According to r2SCAN, an O atom (neighbours Zn at 1.91 Å (which has 4 O), Zn at 1.97 Å (4 O), Zn at 1.99 Å (4 O), Zn at 2.00 Å (4 O); 2.66 Å from the defect) at interstitial H (charge 0; as H on metal; nearest metals Zn at 1.8 Å, Zn at 1.8 Å, Zn at 2.6 Å, Zn at 2.7 Å and Zn at 3.1 Å) in amorphous Ga-Zn mixed oxide with a molar Ga-to-Zn ratio of 1:5 (remark: a learned potential made the glass; the structure isn't a minimum in HSE06; this form is never the stable one in HSE06) has an atomic s spin population ρ$_s$ in the PAW sphere of 0.002 electrons and a l = 1 projected spin population in the atom's PAW augmentation sphere of 0.064 electrons.